First-principles data

Task: estimate the r2SCAN+rVV10 result for a loss peak (mostly the O-H stretch of hydrogen-bonded OH bonded to Si; the lower in wavenumber of 2 such) in the infrared difference spectrum (after less before, reacting groups only, field normal to the surface, 20 cm-1 line width) of the step O-H* + HfCl4 → O-HfCl3* + HCl on amorphous SiO₂ with a surface OH density of 4.1 nm⁻² (simulation cell of 1.5 nm²) (remark: not checked against measurements; one small patch, and a learned potential made the glass; the product may have lower forms).
Answer: loss of infrared intensity per cell, expressed as that of a single line of equal height 27 km/mol